Calculated properties

parallel bilayer of GaS on H-MoTe2 in AbA BccB stacking, stacking written from the bottom layer up, anion sites capitalized, lattice mismatch fully accommodated by strain | r2SCAN+rVV10 (remark: not checked against measurements) | vacuum-aligned VBM at K (upper-side vacuum) -5.102 eV | layer-projected weight of the valence band maximum (VBM) on layer 1 from the bottom 100 % | layer-projected weight of the valence band maximum (VBM) on layer 2 from the bottom 0.00 % | E_CBM(K) − E_vac (top side) -3.960 eV | wavefunction weight on layer 1 from the bottom at the conduction band edge E_c 100 % | wavefunction weight on layer 2 from the bottom at the conduction band edge E_c 0.00 %